1. H-terminated Si(100)-(2×1) (one H per dimer atom), etch step (*Si)2(*SiH)SiH + I(g) → (*Si)2(*SiH)Si• + HI(g) (I• taking H), lateral cell size: 1.18 nm²: RPBE//r²SCAN+rVV10 (remark: r2SCAN+rVV10 missed its lab check on barriers; a lower path may exist; semilocal DFT tends to lower or remove radicals' barriers; the products lie above the transition state; the saddle covers only part of the step; without the halogen atom's spin-orbit coupling) ΔE‡ measured from the separated reactants -0.01 eV
2. w-AlN:Yb with Yb at 8.33% of cation sites, 0 GPa, Al₄₄Yb₄N₄₈ quasirandom supercell, single configuration, one polar domain: DFT-HSE06 (remark: not checked against measurements) stiffness matrix element C11 364 GPa, stiffness matrix element C12 142 GPa, stiffness matrix element C13 118 GPa, stiffness matrix element C33 325 GPa, stiffness matrix element C44 112 GPa